Simulation summary

| Formula | Space group | Case | Functional | Remark | me* [m₀] | experiment |
|---|---|---|---|---|---|---|
| Sn2GeSiO8 | Cmm2 | (001)-plane biaxial strain: -1% | DFT (PBE) | - | 0.22 | - |
| Tl2Li2SnS4 | Ibam | - | DFT (PBEsol) | - | 0.47 | - |
| Rb3Ta2NbO9 | P-3m1 | - | DFT (PBE) | - | 0.41 | - |
| In4TeSeS2 | R3m | under +1.12% shear between [1-100] and [0001] | PBE+D3(BJ) | doubtful: the gap is so narrow that the bands may be inverted | 0.09 | - |
| hexagonal gallium phosphide | - | (0001)-plane biaxial strain: -0.5% | RPBE | - | 0.19 | GaP (F-43m): electron mass 0.25 m_e (n-type, cyclotron mass, B along [100], pulsed-field cyclotron resonance) |
| Sr2LaRuO6 | R-3 | (11-20)-plane biaxial strain: +1.5% | vdW-DF | doubtful | 0.82 | - |
| silica (SiO2) | Pna21 | +1.5% axial strain in the [001] direction | DFT (PBE) | - | 0.55 | SiO2 (amorphous): electron mass 0.5 m_e (film, tunnelling effective mass, thermally grown thin oxide, Fowler-Nordheim tunnelling) |
| GaAl2Sb3 | Imm2 | +2.25% axial strain in the [010] direction | AM05 | - | 0.05 | - |
| ordered PbSe0.75Te0.25 | C2/m | - | DFT (PBEsol) | doubtful | 0.11 | - |
| ordered Hf0.75Zr0.25O2 | C2/m | (001)-plane biaxial strain: -3% | DFT (PBE) | doubtful | 0.73 | - |
| ZnSiO3 | C2/m | - | DFT (PBEsol) | - | 0.36 | - |
| NaLiI6O16 | P-4 | (100)-plane biaxial strain: -1.6% | r2SCAN+D3(BJ)-ATM | doubtful: the cells may differ in a second way, such as a distortion that only some of them made, so their differences needn't come from the stated change | 1.33 | - |
| KLi2F3 | Immm | at 4.5 GPa | DFT (PBEsol) | - | 0.66 | - |
| silicon carbide (SiC) | P-6m2 | - | rev-vdW-DF2 | - | 0.38 | SiC (alpha, wurtzite, P63mc): electron mass 0.6 m_e (300 K) |
| SrCaSn2O6 | I-42m | - | DFT-LDA | - | 0.31 | - |
| KHV2O6 | R3 | - | vdW-DF-C09 | doubtful | 2.92 | - |
| Sr2GeVO6 | P-3m1 | - | r2SCAN+rVV10 | doubtful | 4.89 | - |
| SnGeSeTe | R3m | - | optB88-vdW | - | 0.25 | - |
| Ce2HfO6 | Immm | +3% uniaxial strain along [100] | DFT (PBEsol) | doubtful | 5.90 | - |
| ordered Sc0.6In0.4N | Immm | - | mBJ | - | 0.44 | - |
| ordered MoS1.25Se0.75 | Cm | (100)-plane biaxial strain: -3.6% | PBE+D3(BJ) | doubtful | 0.44 | - |
| ScGa3O6 | Cm | (001)-plane biaxial strain: +3% | mBJ | - | 0.40 | - |
| Janus SnSSe | - | - | PBE+D3(BJ) | - | 0.32 | - |
| ordered AlP0.75As0.25 | I-42m | - | DFT (PBEsol) | - | 0.30 | - |
| Zn2InAl3O8 | R-3m | - | r2SCAN+D3(BJ) | - | 0.33 | - |
| GeScSb3Te7 | P3m1 | - | r2SCAN meta-GGA | - | 0.20 | - |
| BaPbTiSnO6 | P42/mmc | -2.4% strain along [001], no Poisson relaxation | DFT (PBE) | - | 1.06 | - |
| Zn7S6Se | Imm2 | (001)-plane biaxial strain: -1% | DFT (PBEsol) | - | 0.16 | - |
| Sc2InAlN4 | C2/m | under +4.5% shear between [100] and [010] | DFT (PBE) | - | 0.63 | - |
| HfZr2TiO8 | I-42m | -3% axial strain in the [100] direction | mBJ | - | 4.00 | - |
| hafnium germanate (HfGeO4) | P-421m | - | DFT (PBEsol) | - | 0.41 | - |
| CdSn2O3 | C2/m | +2.4% axial strain in the [010] direction | r2SCAN meta-GGA | - | 0.47 | - |